* amorphous SiO2 with 4.1 OH groups/nm², C atom (in a molecule with no bond to the surface; bonded to H and 2 N; C-N 1.33 Å) of intact adsorbed 1,2,4-triazole, coverage 0.69 per nm²: r2SCAN ΔSCF on r2SCAN+rVV10 geometries (remark: its lab check passed, but had no case like this; one small patch, and a learned potential made the glass; the surface is metastable, as it has a lower form) C 1s binding energy (referenced to the vacuum level of the adsorbate-free surface, calibrated to one measured line) 292.88 eV